r²SCAN predicts that antipolar Pbca-ZrO2 with 1.56% O-site vacancies that are not charge-compensated (in-plane lattice fixed to that of the (111)-oriented polar phase under +2% biaxial strain, own lowest-energy orientation, Zr32O63 supercell) (remark: not checked against measurements) has a minimum pseudocubic lattice parameter of 5.100 Å, an intermediate edge length of the pseudocubic cell of 5.127 Å and a longest pseudocubic lattice parameter of 5.317 Å.
r2SCAN+rVV10 predicts that monoclinic (P21/c) ZrO2 with Sc on 12.5% of the cation sites and W on 6.25% of the cation sites (stress-free, one quasi-random Zr26Sc4W2O64 cell) (remark: not checked against measurements) has a minimum pseudocubic lattice parameter of 5.102 Å, an intermediate edge length of the pseudocubic cell of 5.210 Å and a longest pseudocubic lattice parameter of 5.260 Å.
LDA predicts that antipolar orthorhombic (Pbca) Hf0.5Zr0.5O2 with Sr on 3.12% of the cation sites and compensating vacancies on 1.56% of the O sites (clamped to the polar phase's (111) plane at +3% biaxial strain, in its own lowest orientation, one quasi-random Zr16Hf15SrO63 cell) (remark: not checked against measurements) has a minimum pseudocubic lattice parameter of 5.060 Å, an intermediate edge length of the pseudocubic cell of 5.096 Å and a longest pseudocubic lattice parameter of 5.269 Å.
HSE06 predicts that P21/c Hf0.5Zr0.5O2 with Se substituting for 1.56% of the anions (fully relaxed, single Hf16Zr16O63Se SQS) (remark: not checked against measurements) has a minimum pseudocubic lattice parameter of 5.150 Å, an intermediate edge length of the pseudocubic cell of 5.232 Å and a longest pseudocubic lattice parameter of 5.283 Å.
HSE06 gives thulium-doped tetragonal HfO2 (space group P42/nmc) with Tm on 6.25% of its cation sites and compensating vacancies on 1.56% of its O sites (fully relaxed, single Hf30Tm2O63 SQS) (remark: not checked against measurements; the tetragonal cell is distorted, and is tetragonal only on average) a minimum pseudocubic lattice parameter of 5.078 Å, an intermediate edge length of the pseudocubic cell of 5.099 Å and a longest pseudocubic lattice parameter of 5.177 Å.
r²SCAN predicts that HfO2:Al,Gd (P21/c monoclinic), Al on 6.25% and Gd on 6.25% of cation sites, compensating vacancies on 3.12% of O sites (fully relaxed, single Hf28Al2Gd2O62 SQS) (remark: not checked against measurements) has a minimum pseudocubic lattice parameter of 5.121 Å, an intermediate edge length of the pseudocubic cell of 5.158 Å and a longest pseudocubic lattice parameter of 5.344 Å.
r²SCAN predicts that antipolar o-HfO2 (Pbca) (epitaxially strained to the (101) plane of the polar phase at +3% biaxial strain, in its own lowest-energy orientation) (remark: not checked against measurements) has a minimum pseudocubic lattice parameter of 5.101 Å, an intermediate edge length of the pseudocubic cell of 5.150 Å and a longest pseudocubic lattice parameter of 5.181 Å.
r2SCAN+rVV10 predicts that aluminum-doped tetragonal Hf0.25Zr0.75O2 (space group P42/nmc) with Al on 12.5% of its cation sites and compensating vacancies on 3.12% of its O sites (fully relaxed, single Zr21Hf7Al4O62 SQS) (remark: not checked against measurements; the tetragonal cell is distorted, and is tetragonal only on average) has a minimum pseudocubic lattice parameter of 5.038 Å, an intermediate edge length of the pseudocubic cell of 5.070 Å and a longest pseudocubic lattice parameter of 5.143 Å.
PBEsol gives antipolar orthorhombic (Pbca) Hf0.5Zr0.5O2 with N on 3.12% of the anion sites and F on 3.12% of the anion sites (fully relaxed, single Hf16Zr16O60N2F2 SQS) (remark: not checked against measurements) a minimum pseudocubic lattice parameter of 5.016 Å, an intermediate edge length of the pseudocubic cell of 5.076 Å and a longest pseudocubic lattice parameter of 5.233 Å.
LDA predicts that In-doped polar orthorhombic HfO2 (Pca2₁) with In on 6.25% of cation sites and charge-compensating vacancies on 1.56% of O sites (0% biaxial strain relative to the polar phase's (111) plane, lowest-energy orientation for this phase, one Hf30In2O63 SQS cell) (remark: not checked against measurements) has a minimum pseudocubic lattice parameter of 4.987 Å, an intermediate edge length of the pseudocubic cell of 5.013 Å and a longest pseudocubic lattice parameter of 5.191 Å.
LDA gives the antipolar Pbca phase of HfO2 with 12.5% Ce substitution on the cation sublattice (+2% biaxial strain relative to the polar phase's (001) plane, lowest-energy orientation for this phase, one Hf28Ce4O64 SQS cell) (remark: not checked against measurements) a minimum pseudocubic lattice parameter of 4.930 Å, an intermediate edge length of the pseudocubic cell of 5.133 Å and a longest pseudocubic lattice parameter of 5.322 Å.
r²SCAN gives co-substituted antipolar Pbca-Hf0.5Zr0.5O2 with Al at a cation fraction of 6.25% and Cl at an anion fraction of 3.12% (fully relaxed, single Hf15Zr15Al2O62Cl2 SQS) (remark: not checked against measurements) a minimum pseudocubic lattice parameter of 5.024 Å, an intermediate edge length of the pseudocubic cell of 5.100 Å and a longest pseudocubic lattice parameter of 5.274 Å.
PBEsol gives tetragonal (P42/nmc) Hf0.5Zr0.5O2 with C on 1.56% of the anion sites and compensating vacancies on 1.56% of the O sites (stress-free, one quasi-random Hf16Zr16CO62 cell) (remark: not checked against measurements) a minimum pseudocubic lattice parameter of 5.073 Å, an intermediate edge length of the pseudocubic cell of 5.073 Å and a longest pseudocubic lattice parameter of 5.156 Å.
r²SCAN predicts that polar o-ZrO2 with 12.5% of the cations replaced by Ce (+2% biaxial strain relative to the polar phase's (001) plane, lowest-energy orientation for this phase, one Zr28Ce4O64 SQS cell) (remark: not checked against measurements) has a minimum pseudocubic lattice parameter of 5.066 Å, an intermediate edge length of the pseudocubic cell of 5.226 Å and a longest pseudocubic lattice parameter of 5.429 Å.
PBEsol gives Ca/Ta-codoped Hf0.5Zr0.5O2 in the antipolar Pbca phase, 6.25 cation% Ca and 12.5 cation% Ta (fully relaxed, single Hf13Zr13Ta4Ca2O64 SQS) (remark: not checked against measurements) a minimum pseudocubic lattice parameter of 5.004 Å, an intermediate edge length of the pseudocubic cell of 5.062 Å and a longest pseudocubic lattice parameter of 5.232 Å.
LDA gives the antipolar Pbca phase of HfO2 with 6.25% Ti substitution on the cation sublattice (+2% biaxial strain relative to the polar phase's (001) plane, lowest-energy orientation for this phase, one Hf30Ti2O64 SQS cell) (remark: not checked against measurements) a minimum pseudocubic lattice parameter of 4.853 Å, an intermediate edge length of the pseudocubic cell of 5.057 Å and a longest pseudocubic lattice parameter of 5.273 Å.